r²SCAN gives W3Ag intermetallic (P2/m) an average distance from the W site to its first coordination shell of 2.919 Å.